Calculated properties

According to LDA, naquite (iron monosilicide) (at 12 GPa) has an average volume per atom of 10.0 Å3/atom. At the LDA level, Ta3Co in Cmmm (at 8 GPa) shows a DOS near EF (about ±0.2 eV) of 1.108 states/eV per atom and a mean Fermi speed of 3.070 10⁵ m/s. According to BLYP, Lu3SiN in Cmcm, orthorhombic (remark: doubtful: it includes the strain energy of another functional's geometry) has an E_f of -1.00 eV atom⁻¹. According to GGA-PBEsol, ErLa2O4Cl in P4/mmm, tetragonal (remark: not the ground state) has an average volume per atom of 17.6 Å3/atom. According to EAM (force field), Fe3Pd3Pt2 in Pmmm, orthorhombic has a compression modulus of 211 GPa. At the LDA level, TiTa2VS8 in P2/m, monoclinic shows a net magnetic moment μ of 0.09 Bohr magnetons per atom. At the r²SCANh level, BeAg2SnTe3S in P1, triclinic shows a calculated direct band gap of 1.369 eV and a median ħω of optical transitions of 4.549 eV. At the GGA-PBEsol level, TiMnCo4 in F-43m shows a DOS near EF (about ±0.2 eV) of 1.130 states/eV per atom, an electron spin polarization in an energy window around EF of -42.57 % and a maximum local spin moment of 3.322 μ_B.